At the r²SCAN level, PaTcSiH2 in Cmcm shows a protactinium 6d occupation number per atom of 3.1, an occupied Pa 6d band center relative to the Fermi level of -4.47 eV, a protactinium 5f occupation number per atom of 1.8, an occupied Pa 5f band center relative to the Fermi level of -1.63 eV, a technetium 4d occupation number per atom of 6.2 and an occupied Tc 4d band center relative to the Fermi level of -2.61 eV. According to r²SCAN, Li4RuIrO6 (lithium ruthenium iridium oxide) in C2 has a m_e* along a of 2.5 m_e and a m_e* along b of 2.7 m_e. According to r²SCAN, YFe4As2 in P42/mnm has an average Bader volume of Y of 15.0 Å³, an average Bader volume of Fe of 12.6 Å³ and an average Bader volume of As of 20.5 Å³. At the r²SCAN level, MgPt2Ga intermetallic in I4/mmm shows a resistivity–mean free path product along the worst axis of 20.1 ×10⁻¹⁶ Ω m².